Within rev-vdW-DF2, an ordered monolayer of the phosphonic acid C11H23O3P (R-PO(OH)2 → RPO3H* + H*, R = undec-10-enyl, H* on a surface anion) on ZrO2(-111) (monoclinic, clean surface) (packing density 4.51 molecules/nm², 2 per supercell) (remark: a proton has passed between the heads, so the equation gives their average form) is found to have a number of gauche defects in the tails of 0 per cell, a number of adsorbate–surface bonds averaged over the molecules of 1.5 per molecule and a mean bond length between adsorbate O and surface Zr of 2.18 angstrom.